compound; space group; case; theory; remark; result
zirconium niobium silicide Zr2NbSi2; P4/mbm, #127; -1.2% uniaxial strain along [110]; r2SCAN; -; "density of states within about 0.2 eV of the Fermi energy 0.386 states/eV per atom; E_strain 2.243 meV/atom; applied uniaxial stress (σ > 0 for tension) -3.233 GPa"
W3NP; I4/mcm; -; r2SCAN; -; density of states within about 0.2 eV of the Fermi energy 0.402 states/eV per atom
Ta-Mo compound TaMo8; I4/mmm, #139; -; PBEsol; doubtful: the k-mesh, or the interpolation on it, may be too coarse; density of states within about 0.2 eV of the Fermi energy 0.555 states/eV per atom
Mg-Pt-Ni-In compound MgPtNiIn; F-43m, #216; -1% uniaxial strain along [111]; HSE06; -; "density of states within about 0.2 eV of the Fermi energy 0.363 states/eV per atom; Fermi velocity averaged over the Fermi surface 9.505 10⁵ m/s"
MoReS3Se; P3m1, #156; at 2 GPa; LDA; -; "density of states within about 0.2 eV of the Fermi energy 0.608 states/eV per atom; largest on-site spin moment 0.001 μ_B"
lanthanum cobalt bismuth antimonide La4CoBiSb; Amm2, #38; +3% uniaxial strain along [100], other dimensions held; SOGGA11; -; density of states within about 0.2 eV of the Fermi energy 0.705 states/eV per atom
6R-tantalum disulfide; R3m, #160; -; vdW-DF-cx; -; density of states within about 0.2 eV of the Fermi energy 0.575 states/eV per atom
lutetium tungsten oxide LuWO4; Cmmm, #65; -; r2SCAN-L; -; density of states within about 0.2 eV of the Fermi energy 0.445 states/eV per atom